Computed values

Formula	Symmetry	experimental value	Method	Result
tetragonal Mn2InTiTe5	P4/mmm, no. 123	-	r2SCAN+rVV10	magnetic moment per atom 0.0 μ_B/atom
triclinic Cs5CI4	P-1, no. 2	-	r2SCAN	calculated density 4.08 g/cm³; atomization energy per atom 2.98 eV per atom
monoclinic Ti3CrCo4Si4 (101)	Pm, no. 6	-	PBEsol	surface energy per unit area 2.6 J/m²
hexagonal Fe3GaIr2O9	P6_3/mcm, no. 193	-	r2SCAN	formation energy per atom -1.3 eV per atom
tetragonal Ni3Pd5Ag	I4mm, no. 107	-	r2SCAN	formation energy per atom 0.0 eV per atom
cubic SiO2	Pn-3m, no. 224	SiO2 (phase not stated): formation enthalpy -217.7 kcal/mol (298 K, crystalline)	r2SCAN	formation energy per atom -2.7 eV per atom
hexagonal MoMn4Ru3	P-6m2, no. 187	-	r2SCAN	bulk modulus B 171 GPa
tetragonal Sn(OH)Br	P-42_1c, no. 114	-	r2SCAN+rVV10	calculated density 4.66 g/cm³; formation energy ΔEcp relative to the most competing phases 5 meV/atom; atomization energy per atom 3.61 eV per atom